Task: estimate the PBE+U result for Mn3P2O10 (P21/c).
Answer: magnetization M 0.73 Bohr magnetons per atom

Task: estimate the SevenNet-l3i5 (machine-learned potential) result for Cu2HgHfS4 (I-42m).
Answer: lowest optical phonon frequency at Γ (imaginary shown as negative) 42.45 cm^-1

Task: estimate the DFT-PBEsol result for MgZnGe₂O₄ (Pm) (42% unlike-species pairs, Pm ordering).
Answer: atomic volume 13.5 Å³ per atom

Task: estimate the LAK result for TiSn₃Se₈ (R-3m).
Answer: computed energy gap 0.41 eV